gas-phase dissociative electron attachment e⁻ + AlMe2(NH2) → AlMe(NH2)⁻ + CH3; r²SCAN-D4//ωB97X-D3(BJ) (remark: not checked against measurements); thermochemical threshold at 0 K 2.53 eV
gas-phase dissociative ionization e⁻ + CoCl(tmeda) → Co(tmeda)⁺ + Cl + 2 e⁻, tmeda: tetramethylethylenediamine; r²SCAN-D4//ωB97X-D3(BJ) (remark: not checked against measurements); thermochemical threshold at 0 K 9.71 eV
gas-phase ion-pair formation e⁻ + InMe(AsH3) → In(AsH3)⁺ + CH3⁻ + e⁻; B2GP-PLYP-D3(BJ)//ωB97X-D3(BJ) (remark: not checked against measurements); thermochemical threshold at 0 K 7.45 eV
electron ionization of gaseous FeBr(CO) with neutral loss of FeBr to leave CO⁺ and 2 free electrons; B2GP-PLYP-D3(BJ)//ωB97X-D3(BJ) (remark: not checked against measurements; a ground state's spin is unsure); thermochemical threshold at 0 K 15.90 eV